Simulation summary

Task: estimate the DD-r2SCAN result for As on O's site in monoclinic HfO2 in P21/c (on the O site with 3 Hf neighbours at a mean 2.08 Å, net spin 0 μB at charge +5 and 1 μB at charge +4, in a metastable form at charge +4) (remark: it has rearranged away from the named sites; one charge is never the lowest (negative U); such values missed their lab check).
Answer: free-to-bound emission linewidth at 0 K (electron capture in charge state +5) 0.41 eV

Task: estimate the r2SCAN + SOC result for tetragonal NiRhAs (nickel rhodium arsenide) in P4/nmm, no. 129 (r2SCAN structure).
Answer: Fermi velocity averaged over the Fermi surface 6.39 ×10⁵ m/s

Task: estimate the HISS result for a-InGaZnO (In:Ga:Zn = 5:1:6) with one O atom replaced by F (at an O site originally bonded to Ga at 1.87 Å, Zn at 2.02 Å, Zn at 2.10 Å, Zn at 2.14 Å) (remark: a learned potential made the glass; not checked against measurements; one site in one model; may include the glass's own relaxation).
Answer: charge-state transition level (+1/−1) under the CBM -0.57 eV

Q: What does r2SCAN+rVV10 give for the reaction Ru(cymene)(chd·H)* + H2 → RuH(cymene)(chd·H)* + H* (with that H on an atom that held the fragment) on methylated amorphous SiO2 (a model of SiOCH), with 2.8 Si-CH3 and 1.4 OH per nm², carrying the product of O-H* + Ru(cymene)(chd) → O-Ru(cymene)(chd·H)* (1.45 nm² cell) (remark: one patch of a glass that a learned potential made; the slab may have a lower form)?
A: The Bader charge of the reacting O atom at the transition state is -1.57 e and the Bader charge of the reacting Ru atom at the transition state is 0.86 e.

Task: estimate the RPBE//rev-vdW-DF2 result for the reaction (Cp)* → cyclo[CCHCHCHCH]* + H* on Rh(111) precovered with 4.0 CO per nm² (1.01 nm² cell).
Answer: activation energy from the adsorbed reactant 1.31 eV, Ea,rev (from separately adsorbed products) 0.46 eV and coverage-induced shift of the transition-state energy from its clean-surface value, both relative to the gas phase 0.06 eV

Q: What does PBE0-D3(BJ)/SMD//B3LYP-D4 with no outer waters give for the aqueous conversion of [Ti(SO4)(H2O)5]²⁺ (pentagonal bipyramidal, singlet, ligand bound by 2 sulfuryl O) to [Ti(HSO4)(OH)(H2O)5]²⁺ (pentagonal bipyramidal, singlet, ligand bound by 1 sulfuryl O, protonated at sulfuryl O) (balanced by liquid water; ligand, in any protonation state: sulfate) (remark: not checked against measurements)?
A: The ΔG° at 25 °C is 23.9 kJ/mol.

Q: What does r2SCAN + SOC give for orthorhombic SrCa₂In₂Ge (strontium calcium indium germanide) in Cmcm, no. 63 (r2SCAN structure, axes a < b < c)?
A: The Fermi velocity averaged over the Fermi surface is 5.16 ×10⁵ m/s.

Task: estimate the r2SCAN ΔSCF on HSE06 geometries result for an O atom (bonded to 1 H at 1.00 Å and 2 Si at 1.74 Å; bonded to the added H; 2.6 Å into the amorphous SiO2 from the interface) at interstitial H (charge +1; 3.0 Å into the amorphous SiO2 from the interface) in a stack of SiO₂/Si(110) interface (remark: atoms' shifts narrowly missed their lab check; one small model of the interface).
Answer: O 1s chemical shift relative to the same atom in the absence of the defect 3.58 eV

Task: estimate the r²SCAN result for an O atom (bonded to 3 Ga; 4.00 Å from the defect) at an O vacancy holding one H (charge -1; as H on metal; the missing O was bonded to 3 Ga; nearest metals Ga at 1.6 Å, Ga at 1.9 Å, Ga at 2.4 Å, Ga at 3.2 Å and Ga at 3.5 Å) in non-crystalline Ga₂O₃ (remark: not checked against measurements; a learned potential made the glass; metals trap two of the electrons, and in HSE06 such forms are almost never as stable as charge +1; without the cell's charged background, about 0.2 eV higher per unit of positive charge; with the core hole its sign may differ).
Answer: initial-state oxygen 1s core-electron binding energy minus its mean value in the film without defects 0.02 eV and initial-state chemical shift of the O 1s XPS binding energy from the same atom's defect-free value -0.21 eV

Task: estimate the B2GP-PLYP-D3(BJ)//ωB97X-D3(BJ) result for the gas-phase dissociation ZrO(OH)2 → ZrO(OH) + OH (remark: not checked against measurements).
Answer: bond dissociation energy D_0 5.22 eV

Q: What does ωB97M-V//ωB97X-D3(BJ) give for the gas-phase dissociative ionization e⁻ + SbCl2(NHMe) → SbCl2 + NHMe⁺ (rearranged) + 2 e⁻ (remark: not checked against measurements)?
A: The 0 K thermochemical limit for the reaction is 8.56 eV.

Task: estimate the ωB97M-V//ωB97X-D3(BJ) result for the gas-phase electron–TaO(NH₂)₃ collision process yielding the Ta(NH₂)₃⁺ fragment ion, a neutral O atom and 2 free electrons (remark: not checked against measurements).
Answer: 0 K thermochemical limit for the reaction 13.93 eV

Q: What does binary-encounter-Bethe (BEB) theory on Hartree-Fock orbitals with an ωB97M-V threshold give for gaseous AgCl (name: silver monochloride) (remark: not checked against measurements; Hartree-Fock's electronic state may differ from DFT's)?
A: The total electron ionization cross section at 70 eV is 8.85 Å², the total electron ionization cross section at 100 eV is 8.60 Å², the total electron ionization cross section at 200 eV is 6.95 Å², the total electron ionization cross section at 500 eV is 4.20 Å² and the total electron ionization cross section at 1000 eV is 2.59 Å².

Task: estimate the ωB97M-V//r2SCAN+rVV10 result for the reaction Al(acac)* + 2 F* → Al vacancy + AlF2(acac)(g) at a top Al atom (originally bonded to 5 F) on AlF₃ in the amorphous phase (1.39 nm² cell) (remark: not checked against measurements; one site of one small amorphous model).
Answer: etch product desorption energy 3.56 eV

Task: estimate the PBEsol ΔSCF on r2SCAN+rVV10 geometries result for a Cl atom (bonded to B, and to Al of the surface; Cl-B 1.88 Å, Cl-surface Al 2.59 Å) of intact adsorbed BCl3 on F/a-Al₂O₃ at 7.2 F atoms nm⁻² (coverage 0.90 per nm²) (remark: not checked against measurements; one small patch, and a learned potential made the glass; the surface is metastable, as it has a lower form; partly dissociated, with a bond stretched by over 18%; at best metastable, as a reacted form is lower; a bond of the surface opens).
Answer: Cl 2p3/2 BE shift (reference: Cl attached to B in BCl₃ vapor) -0.87 eV

Task: estimate the ωB97M-V//ωB97X-D3(BJ) result for gaseous B(GeH3)Cl2 (name: dichloro(germyl)borane) (remark: not checked against measurements).
Answer: first vertical ionization energy 10.43 eV, first adiabatic ionization energy 9.52 eV, vertical EA 0.27 eV, adiabatic electron affinity 0.69 eV and vertical detachment energy of the anion 1.33 eV